| crystal | system | functional | remark | result |
|---|---|---|---|---|
| HfCl4(ads) on bare α-phase Al2O3(1-102) | molecularly adsorbed at 0.82 per nm² | r2SCAN+rVV10 | not checked against measurements | adsorbate binding energy Eb (more negative = stronger binding) -3.63 eV |
| HCHO adsorbed on OH-terminated amorphous SiO2 (4.1 OH nm⁻²) | molecularly adsorbed at 0.69 per nm² | HSE06-D3//r2SCAN+rVV10 | the same calculation in r2SCAN+rVV10 missed its lab check; one small patch, and a learned potential made the glass; the surface is metastable, as it has a lower form; at best metastable, as a reacted form is lower in r2SCAN+rVV10 | adsorbate binding energy Eb (more negative = stronger binding) -0.74 eV |
| Pt(MeCp)Me3 adsorbed on Si0.5Ge0.5(100), with OH on each dimer's Si and H on its Ge, on alternate sides of the row | molecularly adsorbed at 0.82 per nm² | r2SCAN+rVV10 | not checked against measurements; one random arrangement of the alloy | adsorbate binding energy Eb (more negative = stronger binding) -0.78 eV |
| HCl adsorbed on bare GaAs(110) | coverage 0.74 per nm², intact | rev-vdW-DF2//r2SCAN+rVV10 | the same calculation in r2SCAN+rVV10 missed its lab check; at best metastable, as a reacted form is lower in r2SCAN+rVV10 | adsorbate binding energy Eb (more negative = stronger binding) -0.25 eV |
| AlCl3 adsorbed on F-terminated Si(111), with one F on each top Si atom | molecularly adsorbed at 0.87 per nm² | HSE06-D3//r2SCAN+rVV10 | not checked against measurements; an idealized termination; counts from the monomer, though the vapour can be largely dimers | adsorbate binding energy Eb (more negative = stronger binding) -0.64 eV |
| NO adsorbed on bare Ta(110) | coverage 0.81 per nm², intact | rev-vdW-DF2 | the same calculation in r2SCAN+rVV10 missed its lab check; at best metastable, as a reacted form is lower in r2SCAN+rVV10 | adsorbate binding energy Eb (more negative = stronger binding) -4.80 eV |
| CH2NH adsorbed on Si-terminated MnP-type RhSi(011) (axes b < a < c) | - | RPBE//rev-vdW-DF2 | the same calculation in rev-vdW-DF2 missed its lab check | adsorption energy ΔE_ads (exothermic negative) -0.80 eV; formation energy E_f with respect to gaseous CH4, NH3 and H2 1.66 eV |
| cyclo-C(CH3)CH2CH2CH2CH adsorbed on Ru(0001) | - | rev-vdW-DF2 | this method missed its lab check | adsorption energy ΔE_ads (exothermic negative) -1.52 eV; energy of formation from CH4(g) and H2(g) 3.72 eV |